First-principles data

Task: estimate the r2SCAN with half a core hole result for an O atom (neighbours Ga at 1.89 Å (which has 4 O), In at 2.03 Å (4 O), Zn at 2.09 Å (4 O); 2.01 Å from the defect) at an O vacancy (charge 0; the missing O was bonded to 1 In, 2 Ga and 1 Zn; nearest metals Zn at 1.7 Å, Ga at 1.8 Å, Ga at 1.9 Å, In at 2.5 Å and Zn at 3.7 Å) in a-InGaZnO₄ at a low density of 5.24 g/cm³ (1 eV broadening applied, energy calibrant: measured ZnO peak) (remark: such values missed their lab check; a learned potential made the glass).
Answer: O K-edge onset energy (σ = 0.25 Mb) 530.72 eV, O K-edge XAS centroid (528–548 eV) 538.57 eV, O K-edge XAS peak position (1st of 4 peaks) 532.2 eV, hν at the 2nd of 4 O K-edge absorption maxima 536.2 eV, O K-edge XANES peak position (peak 3 of 4) 539.9 eV and O K-edge XAS peak position (4th of 4 peaks) 546.5 eV